Simulation summary

With r2SCAN, we obtain for Cu$_{4}$ZnIn (F$\bar{4}$3m) an interband ε2 (3 eV) of 9.8 and an interband ε2 (5 eV) of 5.5.

With r2SCAN, we obtain for SrAu$_{3}$Ga$_{3}$ (Pmmn) an interband ε2 (0.5 eV) of 75, an interband ε2 (0.75 eV) of 57, an interband ε2 (1 eV) of 55, an interband ε2 (1.25 eV) of 41, an interband ε2 (1.5 eV) of 26 and an interband ε2 (2 eV) of 14.

With r2SCAN, we obtain for Mg$_{2}$Pd$_{2}$In (P4/mbm) an interband ε2 (3 eV) of 6.9 and an interband ε2 (5 eV) of 4.0.

With r2SCAN, we obtain for Cu$_{3}$Au$_{2}$Zn$_{4}$ (C2/m) an interband ε2 (0.5 eV) of 86, an interband ε2 (0.75 eV) of 35, an interband ε2 (1 eV) of 13, an interband ε2 (1.25 eV) of 7.2, an interband ε2 (1.5 eV) of 4.9 and an interband ε2 (2 eV) of 6.6.

With r2SCAN, we obtain for Sc$_{3}$Hf$_{2}$NbN$_{6}$ (C2/m) an interband ε2 (0.5 eV) of 3.9, an interband ε2 (0.75 eV) of 48, an interband ε2 (1 eV) of 38, an interband ε2 (1.25 eV) of 23, an interband ε2 (1.5 eV) of 12 and an interband ε2 (2 eV) of 3.9.

With r2SCAN, we obtain for EuFe$_{4}$Al$_{8}$ (I4/mmm) an interband ε2 (0.5 eV) of 68, an interband ε2 (0.75 eV) of 38, an interband ε2 (1 eV) of 33, an interband ε2 (1.25 eV) of 30, an interband ε2 (1.5 eV) of 20 and an interband ε2 (2 eV) of 16.

Calculations on La$_{2}$PdPt$_{3}$In$_{2}$ (P3m1) with r2SCAN yield an interband ε2 (3 eV) of 10 and an interband ε2 (5 eV) of 8.3.

Calculations on Hf$_{2}$Te$_{3}$ (R$\bar{3}$) with r2SCAN+rVV10 yield an interband ε2 (3 eV) of 8.7 and an interband ε2 (5 eV) of 9.3.

With r2SCAN, we obtain for Gd$_{2}$Pd$_{6}$Si (R$\bar{3}$m) an interband ε2 (3 eV) of 13 and an interband ε2 (5 eV) of 7.2.

With r2SCAN, we obtain for Ca$_{5}$Mg$_{2}$Zn (Pbam) an interband ε2 (0.5 eV) of 108, an interband ε2 (0.75 eV) of 49, an interband ε2 (1 eV) of 23, an interband ε2 (1.25 eV) of 13, an interband ε2 (1.5 eV) of 9.0 and an interband ε2 (2 eV) of 5.8.

Calculations on Sc3Au5 (P-62m) with r2SCAN yield an interband ε2 (3 eV) of 9.3 and an interband ε2 (5 eV) of 9.6.

With r2SCAN+rVV10, we obtain for CuTeSe$_{4}$ (P2/c) an interband ε2 (3 eV) of 10 and an interband ε2 (5 eV) of 5.5.